First-principles data

crystal	space group	system	functional	remark	dilation normal to the plane of the sheet [Å]
Cu	Fm-3m	cleavage through a sheet of Sn on Cu sites in the (111) plane, 6.03 Sn per nm² or 1 per 3 primitive cells of the plane, neutral cell, cut between atomic planes 2.06 Å apart, with Sn in the crystal before cleaving	r2SCAN	estimated from the stress that remains	0.39